crystal, symmetry, case, method, remark, result
OsSi, Pm-3m, "chemical (antisite) disorder, S = 0.75, where S = 1 is full order and S = 0 a random alloy, magnetic moments started ferromagnetic", PBEsol, the lattice partly rebuilt itself on relaxing; relaxed without spin, shortest Os–Os distance 2.51 Å; shortest Os–Si distance 2.27 Å; shortest Si–Si distance 2.23 Å
amorphous gallium-zinc oxide (1:1 Ga:Zn), -, "O atom (bonded to 3 Ga and 1 Zn; to 2 Ga and 1 Zn without the defect; 3.81 Å from the defect) at interstitial H (charge -1; as a hydroxyl; nearest metals Zn at 2.2 Å, Zn at 2.3 Å, Ga at 2.4 Å, Ga at 2.5 Å and Zn at 2.6 Å)", r2SCAN, "not checked against measurements; a learned potential made the glass; metals trap two of the electrons; includes a lasting rearrangement of the glass; without the cell's charged background, about 0.2 eV higher per unit of positive charge; with the core hole its sign may differ", "O 1s binding energy shift without final-state effects, relative to the O average in the defect-free film 1.28 eV; O 1s binding energy shift without final-state effects, relative to the same atom in the absence of the defect 0.76 eV"
"O-doped InN (P63mc, 6.25% of N sites substituted, 2.0×10²¹ cm⁻³)", -, "neutral dopants on a regular lattice, r2SCAN cell of the dopant-free crystal, SOC off", TASK on r²SCAN geometries, the same calculation in HSE06 missed its lab check, "absorption-edge blueshift of the pristine host in the rigid-band approximation (RBA) at equivalent electron doping 2.334 eV; electron effective mass from the plasma frequency (undoped host, rigid bands, same n) 0.525 mₑ; unscreened plasma energy of the undoped host in the rigid-band approximation at the same electron concentration 2.30 eV"
amorphous indium gallium zinc oxide with an atomic ratio of In:Ga:Zn = 5:1:6, -, "O atom (bonded to 1 In and 3 Zn; 3.11 Å from the defect) at interstitial H (charge -1; as H on metal; nearest metals Zn at 1.6 Å, Zn at 1.7 Å, In at 3.1 Å, In at 3.4 Å and Zn at 3.4 Å)", LAK on r²SCAN geometries, such values missed their lab check; a learned potential made the glass; usually not the lowest form at this charge; includes a lasting rearrangement of the glass, ¹⁷O quadrupolar coupling constant C_Q -1.00 MHz